{"compound": "interstitial O near the interface of HfO2/SiO2 on Si(110)", "system": "4.0 Å into the amorphous HfO2 from interface 3, the second interface of SiO2 with HfO2, bonded to 2 Hf + 1 O at charge 0, bonded to 3 Hf at charge -2", "method": "HSE06 hybrid DFT", "remark": "one site in one model; one charge is only metastable; the defect moves or rebonds away from this site; its depth differs with its charge; this method missed its lab check; includes rebonding", "ΔQ = (Σ m_i ΔR_i²)^½ between charge states 0 and -2 [amu^½ Å]": 18.9}
{"compound": "amorphous Ga-Zn oxide (Ga:Zn = 1:1)", "system": "O atom (bonded to 2 Ga and 1 Zn; 3.17 Å from the defect) (the higher in coupling of 2 such) at an O vacancy (charge +2; the missing O was bonded to 2 Ga and 1 Zn; nearest metals Ga at 1.9 Å, Zn at 2.0 Å, Ga at 2.7 Å, Ga at 3.3 Å and Zn at 3.4 Å)", "method": "r2SCAN meta-GGA", "remark": "such values missed their lab check; a learned potential made the glass", "¹⁷O quadrupolar coupling constant C_Q [MHz]": 5.38, "electric-field-gradient (EFG) asymmetry η": 0.86}
{"compound": "amorphous indium gallium oxide with an atomic In:Ga ratio of 1:2", "system": "Ga atom (bonded to 4 O and 1 H; to 4 O without the defect; 1.97 Å from the defect) at an O vacancy holding two H (charge +2; as one H on metal and a hydroxyl; the missing O was bonded to 3 Ga; nearest metals Ga at 2.0 Å, Ga at 2.1 Å, Ga at 2.3 Å, Ga at 2.8 Å and Ga at 3.1 Å)", "method": "r2SCAN meta-GGA", "remark": "such values missed their lab check; a learned potential made the glass", "⁷¹Ga NMR quadrupolar coupling parameter C_Q [MHz]": 23.1, "electric-field-gradient (EFG) asymmetry η": 0.85}
{"compound": "Si(CH₃)₃(OC(CH₃)(CHC(CH₃)(O)))* → acac* + Si(CH₃)₃* on Cu(111)", "system": "acac: acetylacetonate", "method": "r²SCAN+rVV10//rev-vdW-DF2", "remark": "not checked against measurements", "reaction energy relative to isolated adsorbed species, without coadsorbate interactions [eV]": 0.24}
{"compound": "cubic diamond (C)", "system": "chlorine at a substitutional site, total magnetic moment 3 μB for q = 0 and 2 μB for q = -1", "method": "HSE06 + one-dimensional multiphonon theory", "remark": "the spin is unsure; from an extrapolated curve; such values missed their lab check badly, and real capture can be far faster", "electron capture cross section by direct multiphonon emission at 300 K for the defect in charge state 0 [cm²]": 9.9e-19, "electron capture cross section by direct multiphonon emission at 150 K for the defect in charge state 0 [cm²]": 4.3e-19, "electron capture cross section by direct multiphonon emission at 450 K for the defect in charge state 0 [cm²]": 3.2e-18, "direct multiphonon electron capture coefficient at 300 K for the defect in charge state 0 [cm³/s]": 1.7e-11, "activation energy of the electron capture cross-section near 300 K, charge state 0 [eV]": 0.06}
{"compound": "perovskite BaTiO3 with 1 Bi for Ba and 1 K for Ba in 8 formula units", "system": "lowest arrangement found, stress-free, space group Cm", "method": "r²SCAN+rVV10", "remark": "not checked against measurements; functionals give different space groups", "fraction of O character at the top of the valence band": 0.99, "CBM Ti fraction": 0.95}
{"compound": "(111) face of bare platinum", "system": "ordered monolayer of the carboxylic acid C9H18O2 (R-COOH → RCOO* + ½ H2, R = octyl), molecules packed at 5 per nm², 1 to a cell", "method": "optB88-vdW on rev-vdW-DF2 geometries", "remark": "not checked against measurements", "reaction energy per molecule relative to the uncoated surface and gas-phase molecules (negative = favorable) [eV]": -1.17}
{"compound": "amorphous indium gallium oxide with an atomic In:Ga ratio of 3:1", "system": "In atom (with a share of the trapped electrons; neighbours O at 2.10, 2.15 and 2.24 Å; nearest metal In at 2.95 Å; 3.26 Å from the defect) at interstitial H (charge -1; as a hydroxyl; nearest metals Ga at 2.3 Å, In at 2.7 Å, In at 2.8 Å, In at 2.9 Å and In at 3.1 Å)", "method": "HSE06 on r²SCAN geometries", "remark": "such values missed their lab check, which had only other elements; a learned potential made the glass; metals trap two of the electrons, and in HSE06 such forms are almost never as stable as charge +1; includes a lasting rearrangement of the glass", "nuclear quadrupole interaction constant C_Q(¹¹⁵In) [MHz]": -290, "electric-field-gradient (EFG) asymmetry η": 0.85}
{"compound": "Ir(111), with a quarter layer of O in fcc hollows (2×2)", "system": "surface Ir atom (bonded to 9 Ir, and to Cl of the adsorbate; 1.2 Å below the adsorbate-free surface's top heavy atom; one of 2 alike) beside intact adsorbed WOCl4, coverage 0.98 per nm²", "method": "r²SCAN+rVV10", "remark": "partly dissociated, with a bond stretched by over 18%; at best metastable, as a reacted form is lower; a bond of the surface opens", "shortest Ir-Ir bond distance [angstrom]": 2.68, "longest Ir–Ir bond length [angstrom]": 2.75, "d(Ir–Cl_ads) [angstrom]": 2.34}
{"compound": "TaN", "space_group": "P-62m", "system": "dissolved Y, rich limits set by the pure elements or spontaneous vacancies, ignoring other compounds", "method": "optB86b-vdW on r²SCAN geometries", "remark": "the same calculation in r2SCAN missed its lab check; may not be converged with the cell's size; this route is in doubt", "equilibrium E_a for Ta-vacancy-assisted diffusion from the ground-state site, Ta-rich [eV]": 6.68, "equilibrium activation energy for diffusion by the Ta vacancy mechanism, relative to its most stable site (N-rich limit) [eV]": 3.99}
{"compound": "V_As defect in the interface region of Al₂O₃ on In₀.₅Ga₀.₅As(110)", "system": "3.1 Å into the In₀.₅Ga₀.₅As from interface 1, the upper (110) face of In₀.₅Ga₀.₅As against Al₂O₃, site bonded to 2 Ga + 2 In", "method": "HSE06 hybrid DFT", "remark": "one site in one model", "net magnetic moment (spin only) in charge state -3 [Bohr magnetons]": 0.00, "min. Ga-In distance across vacancy (charge state -3) [angstrom]": 2.66}
{"compound": "bond-breaking step that turns adsorbed CH₂N into adsorbed CH₂ plus nitrogen adatom on Si/Ti-terminated Ti₅Si₃(0001)", "method": "rev-vdW-DF2", "remark": "this method missed its lab check; the program warned about an electronic state", "E_TS − E_IS, with the adsorbed reactant as initial state [eV]": 0.98}
{"compound": "c-BN", "system": "yttrium replacing boron paired with a vacant boron site, in the energetically most favorable arrangement on its migration route", "method": "r2SCAN meta-GGA", "remark": "not checked against measurements", "relaxation volume of the defect with charge -3, electron chemical potential at the VBM [Å³]": 20.7, "ΔV_rel (q = -3, E_F = E_C) [Å³]": 19.1}
{"compound": "the gas-phase protolysis TaCp(CO)4 + PH3 → Ta(PH2)(CO)4 + CpH", "method": "ωB97X-D3(BJ)", "activation entropy ΔS‡ at 298 K and 1 bar for the singlet pathway from isolated reactants [J/(mol K)]": -151.5, "ΔZPVE from the separated reactants to the singlet TS [kJ/mol]": -3.9}
{"compound": "pristine AlN (101̄0) facet", "system": "C atom (in C3H7O; bonded to 3 H and C; C-C 1.52 Å) of reacted iPrOH (split into C3H7O (on Al) and H (on N)), at a coverage of 1.08/nm²", "method": "r²SCAN ΔSCF on r²SCAN+rVV10 geometries", "remark": "not checked against measurements; other products may be lower", "C 1s CLS referenced to C bonded to 3 H and C in the free iPrOH molecule, mean of 2 such atoms [eV]": -1.14, "initial-state part of the C 1s shift (relative to C bonded to 3 H and C in gaseous iPrOH, a mean over 2 such atoms) [eV]": -0.06, "final-state (screening) part of the C 1s shift (relative to C bonded to 3 H and C in gaseous iPrOH, a mean over 2 such atoms) [eV]": -1.08}
{"compound": "the aqueous equilibrium [Ca(C6H5O2)(H2O)5]⁺ + H2O ⇌ [Ca(C6H4O2)(H2O)6] + H⁺", "system": "ligand, in any protonation state: catecholate", "method": "ωB97M-V/SMD//B3LYP-D4 with no outer waters and a literature proton hydration energy", "remark": "this method missed its lab check; the method's mean absolute error on like measurements is 4.1 log units", "−log K_a at 25 °C": 13.2, "standard reaction free energy ΔG° at 25 °C [kJ/mol]": 75.3}
{"compound": "ZrO₂ in the orthorhombic Pbcn structure with 6.25% Ba and 12.5% Nb substitution on the cation sublattice", "system": "no applied stress, one SQS realization with cell contents Zr₂₆Nb₄Ba₂O₆₄", "method": "HSE06 on r²SCAN+rVV10 geometries", "remark": "not checked against measurements", "HOMO energy relative to the polar Pca2_1 phase, anion-aligned [eV]": -0.53, "conduction band minimum relative to that of the polar Pca21 phase (aligned at the anions) [eV]": 0.12}
{"compound": "amorphous Ga-Zn oxide (Ga:Zn = 1:2)", "system": "Ga atom (bonded to 4 O; 2.52 Å from the defect) at interstitial H (charge -1; as a hydroxyl; nearest metals Zn at 2.4 Å, Zn at 2.4 Å, Ga at 2.5 Å, Zn at 2.9 Å and Zn at 3.1 Å)", "method": "HSE06 on r²SCAN geometries", "remark": "such values missed their lab check; a learned potential made the glass; metals trap two of the electrons, and in HSE06 such forms are almost never as stable as charge +1; includes a lasting rearrangement of the glass", "⁷¹Ga NMR quadrupolar coupling parameter C_Q [MHz]": -11.5}
{"compound": "amorphous indium zinc oxide with an atomic In:Zn ratio of 2:1", "system": "In atom (neighbours O at 2.10, 2.13, 2.14, 2.14 and 2.15 Å; nearest metal Zn at 3.07 Å; 4.04 Å from the defect) at an O vacancy with one H 2.6 Å away (charge 0; as H on metal; the missing O was bonded to 3 In and 1 Zn; the metals nearest to the vacant site are In at 1.8 Å, Zn at 1.9 Å, In at 2.2 Å, In at 2.7 Å and In at 3.4 Å)", "method": "LAK on r²SCAN geometries", "remark": "not checked against measurements; a learned potential made the glass; the structure isn't a minimum in HSE06; it may ionize in a larger cell; the isotropic part lacks core polarization; this form is never the stable one in HSE06", "¹¹⁵In isotropic hyperfine coupling constant [MHz]": 58.4, "principal value of A(¹¹⁵In) with the smallest magnitude [MHz]": 58.0, "second-strongest principal hyperfine coupling to the indium-115 nucleus [MHz]": 58.1, "¹¹⁵In hyperfine coupling tensor principal component (largest in magnitude) [MHz]": 59.2}
{"compound": "a 5-layer stack of InSe in AbbA BccB AbbA CaaC AbbA stacking", "system": "sites lettered from the bottom, anions in capitals", "method": "r²SCAN+rVV10", "unit-cell parameter frozen at the single-layer value [angstrom]": 4.005}
{"compound": "the gas-phase protolysis B(CH3)2(OH) + H2O → B(CH3)(OH)2 + CH4", "method": "CCSD(T)//ωB97X-D3(BJ)", "remark": "the same calculation in ωB97M-V missed its lab check on activation energies", "ΔH‡(298 K) relative to separated reactants on the singlet surface [kJ/mol]": 128.1}
{"compound": "parallel bilayer of CdI2-type ZnBr2 on PtSe2 sliding from AbC AbC to AbC BcA stacking", "system": "stacking notation starts at the bottom, capitals mark anions, common in-plane lattice imposed on the layers", "method": "r²SCAN+rVV10", "remark": "not checked against measurements", "barrier for layer sliding away from the AbC BcA registry [meV per unit cell]": 15.85, "sliding barrier per area (out of AbC BcA stacking) [meV/Å²]": 1.337, "barrier for layer sliding away from the AbC AbC registry [meV per unit cell]": 11.37}
{"compound": "baddeleyite-type HfO₂", "system": "lanthanum replacing hafnium paired with tantalum replacing hafnium, lowest-energy configuration for each charge state", "method": "r2SCAN meta-GGA", "remark": "not checked against measurements", "ε(0/1−) − E_v [eV]": 4.03, "dε(0/-1)/dP, referenced to the VBM [meV/GPa]": 15, "pressure coefficient of the (0/-1) transition level relative to the conduction band, as depth below the CBM [meV/GPa]": -9}
{"compound": "InSb (F-43m) with Be replacing 3.12% of the In atoms (4.5×10²⁰ cm⁻³)", "system": "periodic impurity array (q = 0), undoped r2SCAN+rVV10 latt. params., w/o SOC", "method": "HSE06 on r²SCAN geometries", "remark": "not checked against measurements", "depth of the Fermi level below the VBM (pristine host, same hole density, compensating jellium) [eV]": 0.205}